DFT results

C on O's site next to Mg on Hf's site in HfO2 in Pca21 (charge +1, spin 1/2, on the O site with 3 Hf at a mean 2.10 Å, about C1 symmetry, nucleus: O with 1 C at 1.39 Å, 1 Mg at 2.13 Å and 2 Hf at 2.29 to 2.64 Å, 1.39 Å from the atom with the most spin) was studied in PBEsol on HSE06 geometries (remark: the electron may be partly the host's own), where its isotropic hyperfine interaction with the oxygen-17 nucleus equals -9.51 MHz, its electron–nuclear dipolar coupling constant T for ¹⁷O (A∥ = A_iso + 2T) equals -19.0 MHz, its eQV_zz/h at the ¹⁷O nucleus equals -6.92 MHz and its atomic spin population (Voronoi partitioning) equals 0.113 electrons. The Zr_{Al}–Zr_{Al} center in α-Al₂O₃ in #167 (charge -1, spin 1/2, about Ci symmetry, nucleus: O with 3 Al at 1.82 to 2.11 Å and 1 Zr at 2.15 Å, 2.15 Å from the atom with the most spin, mean of 2 alike) was studied in PBEsol on HSE06 geometries, where its isotropic hyperfine interaction with the oxygen-17 nucleus equals -1.21 MHz, its electron–nuclear dipolar coupling constant T for ¹⁷O (A∥ = A_iso + 2T) equals -3.90 MHz, its eQV_zz/h at the ¹⁷O nucleus equals 2.67 MHz and its atomic spin population (Voronoi partitioning) equals 0.045 electrons.